Within HISS, interstitial H in amorphous InGaZnO4 (cooled at 270 K/ps) (168-atom sample no. 8) (remark: a learned potential made the glass; the activation energy is too high, to judge by measurements; the highest saddle's energy is only estimated) is found to have a long-range E_m from the lowest-energy site in the +1 charge state of 1.35 eV.